Calculations on a Zn atom (neighbours O at 1.94, 1.95 and 2.00 Å; nearest metal Ga at 2.94 Å; 2.58 Å from the defect) at an O vacancy (charge +1; the missing O was bonded to 2 Ga and 2 Zn; nearest metals Ga at 2.2 Å, Ga at 2.3 Å, Zn at 2.4 Å, Zn at 2.6 Å and Ga at 3.5 Å) in amorphous Ga-Zn oxide (Ga:Zn = 2:1) with r²SCAN (remark: not checked against measurements; a learned potential made the glass; the isotropic part lacks core polarization; this form is never the stable one in HSE06) yield an isotropic HFCC of ⁶⁷Zn of 80.6 MHz, a ⁶⁷Zn hyperfine principal value (smallest in magnitude) of 73.8 MHz, a principal ⁶⁷Zn HFCC (middle in magnitude) of 76.1 MHz and a largest-magnitude principal component of the zinc-67 hyperfine interaction of 92.0 MHz.

With RPBE//r2SCAN+rVV10, we obtain for the etch reaction AlF3(s) + TMEDA(g) → AlF3(TMEDA)(g) (TMEDA = tetramethylethylenediamine) of AlF3 (bulk) (space group R-3c) (remark: only r2SCAN+rVV10 has a lab check's verdict) an energy of the overall reaction per atom removed of 0.49 eV.